Task: estimate the PBEsol ΔSCF on r²SCAN+rVV10 geometries result for a surface Ru atom (bonded to 9 Ru, and to N and Hf of the adsorbate; 0.2 Å above the adsorbate-free surface's top heavy atom) beside intact adsorbed Hf(NMe2)4 on bare Ru(0001) (coverage 0.99 per nm²) (remark: its lab check passed, but had no case like this).
Answer: E$_{B}$(Ru 3d5/2) (E$_{F}$ = 0, calibrated to one experimental line) 279.79 eV and XPS chemical shift of Ru 3d5/2 from the substrate component -0.21 eV